DFT results

At the HSE06 level, Ba₂PdS (Fd3̄m) shows a V/N of 34.1 Å³ per atom.